[DFT (r2SCAN)] Pd2PtAl6 [Immm]: reflectance contrast between polarisations at 532 nm = 1 points